amorphous As45In15Se40 / r2SCAN+rVV10 (remark: a learned potential made the glass) / mass per unit volume 4.97 g cm⁻³
a-Hf0.6La0.21Si0.1Zr0.09O1.895 / r2SCAN with HSE06's shift (remark: a learned potential made the glass) / calculated Tauc band gap 5.548 eV / index of refraction at 633 nm 2.011
amorphous Co62B33Ni5 / DFT (r2SCAN) (remark: a learned potential made the glass) / specific heat capacity in the harmonic approximation at 500 K 0.537 kJ/(kg K) / specific heat capacity in the harmonic approximation at 600 K 0.550 kJ/(kg K)
a-As0.05Te0.58Se0.37 / r2SCAN+rVV10 (remark: a learned potential made the glass) / specific heat capacity in the harmonic approximation at 500 K 0.231 kJ/(kg K) / specific heat capacity in the harmonic approximation at 600 K 0.232 kJ/(kg K)
a-Hf–Si–O (16.7 at.% Hf, 16.7 at.% Si and 66.7 at.% O), sulfur-on-oxygen substitution, mean over sites / hybrid DFT (HSE06) (remark: this method missed its lab check; a learned potential made the glass; only 2 of 6 sites gave a value) / vertical defect level above Ev, charge state +1 to +2 -0.51 eV / E_CBM − ε_vert(+1→+2) 6.39 eV
amorphous B49Si40P11 oxide / r2SCAN+rVV10 (remark: a learned potential made the glass) / specific heat capacity in the harmonic approximation at 100 K 0.292 kJ/(kg K) / specific heat capacity in the harmonic approximation at 150 K 0.441 kJ/(kg K) / specific heat capacity in the harmonic approximation at 200 K 0.573 kJ/(kg K) / specific heat capacity in the harmonic approximation at 250 K 0.687 kJ/(kg K) / specific heat capacity in the harmonic approximation at room temperature 0.787 kJ/(kg K) / specific heat capacity in the harmonic approximation at 400 K 0.947 kJ/(kg K)
a-Hf0.5Ta0.5O2.25 / r2SCAN+rVV10 (remark: a learned potential made the glass) / average Born effective charge of Hf 5.18 e / average Born effective charge of O -2.48 e / average Born effective charge of Ta 6.01 e
a-Al–Mg–O (28.6 at.% Al, 14.3 at.% Mg and 57.1 at.% O), boron-on-aluminum substitution / hybrid DFT (HSE06) (remark: this method missed its lab check; a learned potential made the glass; only 3 of 6 sites gave a value) / σ[ε_vert(-1→0) − E_VBM] over sites 0.23 eV
a-Ni0.5Ti0.28N0.22 / DFT (r2SCAN) (remark: a learned potential made the glass; the alloy has partly unmixed; some cells are partly ordered) / KG electrical resistivity at room temperature 204 μΩ cm
a-Al0.31Bi0.17Ge0.11Te0.41O1.76 / r2SCAN with HSE06's shift (remark: a learned potential made the glass) / calculated Tauc band gap 4.031 eV / index of refraction at 633 nm 1.979
a-Hf0.82Sc0.13Mg0.05O1.885 / r2SCAN+rVV10 (remark: a learned potential made the glass) / average Born effective charge of Hf 4.97 e / average Born effective charge of Mg 2.23 e / average Born effective charge of O -2.49 e / average Born effective charge of Sc 3.83 e
a-Pb0.36Zr0.34Al0.3O1.49 / r2SCAN+rVV10 (remark: a learned potential made the glass) / density (d) 6.143 g cm⁻³ / E 76.398 GPa / average cation coordination number 5.041 / mean nearest-neighbour bond distance 2.144 Å / ΔE_form -2.808 eV/atom